HSE gives Nb3RuCN3 in Pm (on the lattice of Mo3RuCN3) an electronic density of states near the Fermi level (within about 0.2 eV) of 0.135 states/eV per atom.
Experiment gives unstrained MnCo2Sn (L2_1, Fm-3m) an ordered moment of 3.6 μB (for Mn). r2SCAN+rVV10 gives MnCo<sub>2</sub>Sn in Fm-3m (-1.5% [110] uniaxial strain) an electronic density of states near the Fermi level (within about 0.2 eV) of 0.398 states/eV per atom, a ⟨v<sub>F</sub>⟩ of 5.113 10⁵ m/s, a spin polarisation of the electronic states near the Fermi level of 28.41 %, a maximum atom-resolved spin moment of 3.423 Bohr magnetons, a ΔE vs. the undeformed cell of 2.293 meV/atom and an applied uniaxial stress (σ > 0 for tension) of -3.796 GPa.
rVV10 gives GeNb<sub>3</sub>C<sub>3</sub>Sn in Pmm2 (biaxial ε<sub>∥</sub> = +1.5%, (001) plane) an electronic density of states near the Fermi level (within about 0.2 eV) of 0.504 states/eV per atom, a ΔE vs. the undeformed cell of 2.829 meV/atom and a direction-averaged in-plane stress σ<sub>ip</sub> (positive for tension) of 1.671 GPa.
r²SCAN predicts that MgCdInBi in Pmmm (-2.4% [001] uniaxial strain) has an electronic density of states near the Fermi level (within about 0.2 eV) of 0.375 states/eV per atom and a ⟨v<sub>F</sub>⟩ of 10.13 10⁵ m/s.
r²SCAN gives Zn<sub>2</sub>ZrTi in P4mm an electronic density of states near the Fermi level (within about 0.2 eV) of 0.768 states/eV per atom, a ⟨v<sub>F</sub>⟩ of 3.031 10⁵ m/s, a free-carrier plasma energy averaged over all directions of 3.959 eV, an ab-plane unscreened plasma frequency of 4.436 eV, a bare c-axis plasma frequency ω<sub>p</sub>,c of 2.768 eV and a ρ × λ (directional average) of 11.95 10⁻¹⁶ Ω m².
rSCAN gives Ni<sub>2</sub>AuSn in Cmcm an electronic density of states near the Fermi level (within about 0.2 eV) of 0.520 states/eV per atom.
rSCAN predicts that SrMgAl3 in I-4m2 has an electronic density of states near the Fermi level (within about 0.2 eV) of 0.255 states/eV per atom.
LDA predicts that TiNb<sub>2</sub>Sn in P4<sub>2</sub>/mmc has an electronic density of states near the Fermi level (within about 0.2 eV) of 1.596 states/eV per atom.
rev-vdW-DF2 predicts that Y<sub>4</sub>PNS<sub>2</sub> in P2/m has an electronic density of states near the Fermi level (within about 0.2 eV) of 0.295 states/eV per atom.
GGA-PBEsol gives BaSbAs in Amm2 (pressurized to 4.5 GPa) (remark: doubtful) an electronic density of states near the Fermi level (within about 0.2 eV) of 0.323 states/eV per atom.
WC predicts that Ti2MoAu in Fm-3m has an electronic density of states near the Fermi level (within about 0.2 eV) of 0.976 states/eV per atom and a ⟨v<sub>F</sub>⟩ of 3.091 10⁵ m/s.
optB86b-vdW predicts that SrIrZn in Imma has an electronic density of states near the Fermi level (within about 0.2 eV) of 0.694 states/eV per atom.